At the HSE06 level, O12Sc6Ta(10-11) surface (space group R-3) (film 11.8 angstroms in thickness) shows an electronic density of states near the Fermi level (within about 0.2 eV) of 0.270 states/eV per atom.

At the HSE06 level, In3Zn2(1 0 0) surface (space group P4/mbm) (film 14.4 angstroms in thickness) shows an electronic density of states near the Fermi level (within about 0.2 eV) of 0.299 states/eV per atom.

At the HSE06 level, PtTa(1 1 0) surface (space group P4/mmm) (film 17.8 angstroms in thickness) shows an electronic density of states near the Fermi level (within about 0.2 eV) of 0.491 states/eV per atom.

At the PBEsol level, Hf2N3Sc2(0 0 1) surface (space group C2/m) (film 10.8 angstroms in thickness) shows an electronic density of states near the Fermi level (within about 0.2 eV) of 0.392 states/eV per atom.

At the LDA level, AlBa2(0 1 0) surface (space group C2/m) (film 9.1 angstroms in thickness) shows an electronic density of states near the Fermi level (within about 0.2 eV) of 1.280 states/eV per atom.

According to PBEsol, BiNiTe(11-20) surface (space group P3m1) (film 12.0 angstroms in thickness) has an electronic density of states near the Fermi level (within about 0.2 eV) of 0.462 states/eV per atom.

At the TM level, Ag2AuIn(1 0 0) surface (space group I4/mmm) (film 8.2 angstroms in thickness) (remark: doubtful) shows an electronic density of states near the Fermi level (within about 0.2 eV) of 0.391 states/eV per atom.

At the rMS-RPBEl level, the (001) surface of AuAl (space group P4/nmm) (10.5 Å film) (remark: doubtful) shows an electronic density of states near the Fermi level (within about 0.2 eV) of 0.288 states/eV per atom.

At the vdW-DF-C09 level, L12 Ir3Ti(3 1 1) surface (film 3.5 angstroms in thickness) shows an electronic density of states near the Fermi level (within about 0.2 eV) of 1.355 states/eV per atom.

At the HSEsol level, AgW(0 0 1) surface (space group Cmme) (film 9.3 angstroms in thickness) shows an electronic density of states near the Fermi level (within about 0.2 eV) of 0.470 states/eV per atom.

According to LDA, AlNi2P(0 1 0) surface (space group P21/c) (film 13.6 angstroms in thickness) has an electronic density of states near the Fermi level (within about 0.2 eV) of 0.420 states/eV per atom.

According to LDA, Pt7Ti(1 0 0) surface (space group I4/mmm) (film 5.8 angstroms in thickness) has an electronic density of states near the Fermi level (within about 0.2 eV) of 1.111 states/eV per atom.

At the r2SCAN level, a (010)-oriented slab of Ru2V3W (around 13 Å thick, {110} surface in the parent cubic setting) shows an electronic density of states near the Fermi level (within about 0.2 eV) of 0.716 states/eV per atom.

According to r2SCAN, Fe4MnNi5 (space group P4/m) has an electronic density of states near the Fermi level (within about 0.2 eV) of 0.604 states/eV per atom, a spin polarisation of the electronic states near the Fermi level of -47.34 % and a maximum site-projected spin moment of 3.631 μ_B.

At the BEEF-vdW level, the (100) surface of ZrNb2C2 (space group Immm) (4.8 Å film) shows an electronic density of states near the Fermi level (within about 0.2 eV) of 0.796 states/eV per atom.

According to LDA, InMg3Pd(0 0 1) surface (space group C2/m) (film 8.7 angstroms in thickness) (remark: doubtful) has an electronic density of states near the Fermi level (within about 0.2 eV) of 0.556 states/eV per atom.